Task: estimate the r²SCAN on r²SCAN+rVV10 geometries result for an F atom (bonded to Si of the surface; F-surface Si 1.60 Å; one of 2 alike) of reacted ClF3 (split into Cl (on Ge) and 3 × F (on Si)) on bare Si0.5Ge0.5(100), with buckled dimers (p(2×2)) (coverage 0.82 per nm²) (remark: one random arrangement of the alloy; other products may be lower).
Answer: Bader charge of F (ground state) -0.85 e, Bader charge of F (with the core hole, counting its charge) -0.05 e, adsorbate's gain of Bader electrons with the core hole (which overstates the charge transfer) 0.15 and range of the initial-state F 1s shifts over the like atoms (highest less lowest) 0.15 eV